Calculated properties

Within SevenNet-0 (machine-learned potential), MnFe₂Al (F-43m, #216) (remark: not the ground state) is found to have a v_L (polycrystal) of 5.039 km/s, a transverse elastic wave velocity in the polycrystal of 2.498 km/s and a Θ_D (elastic) of 361.2 K. Within PET-MAD-S 1.6 (machine-learned potential), Na₉NTe₃ (Pm-3m, #221) is found to have a v_L (polycrystal) of 3.811 km/s, a transverse elastic wave velocity in the polycrystal of 2.272 km/s and a Θ_D (elastic) of 254.7 K. Within DFT (LDA), IrPd₃ (Pm-3m, #221) is found to have a v_L (polycrystal) of 5.126 km/s, a transverse elastic wave velocity in the polycrystal of 2.496 km/s and a Θ_D (elastic) of 346.3 K. Gd6As2P3Te (C2/m) was studied in DFT-r2SCAN, where its v_L (polycrystal) equals 4.604 km/s, its transverse elastic wave velocity in the polycrystal equals 2.754 km/s and its Θ_D (elastic) equals 309.2 K. Fe3Co2PtNi2 (Fmmm) was studied in DFT-r2SCAN (remark: doubtful: it relaxed to a cell whose proportions differ from the given one's by over 8%), where its v_L (polycrystal) equals 5.439 km/s, its transverse elastic wave velocity in the polycrystal equals 2.797 km/s and its Θ_D (elastic) equals 408.5 K. CsO₂I (C2/c, #15) was studied in DFT-r2SCAN, where its v_L (polycrystal) equals 2.515 km/s, its transverse elastic wave velocity in the polycrystal equals 1.419 km/s and its Θ_D (elastic) equals 161.8 K. Mo3Rh (Pm-3n) was studied in PET-OMat-S (machine-learned potential), where its v_L (polycrystal) equals 5.762 km/s, its transverse elastic wave velocity in the polycrystal equals 2.750 km/s and its Θ_D (elastic) equals 370.3 K. TiTaMoCo (F-43m, #216) was studied in MACE-MPA-0 (machine-learned potential), where its v_L (polycrystal) equals 5.466 km/s, its transverse elastic wave velocity in the polycrystal equals 2.793 km/s and its Θ_D (elastic) equals 377.6 K.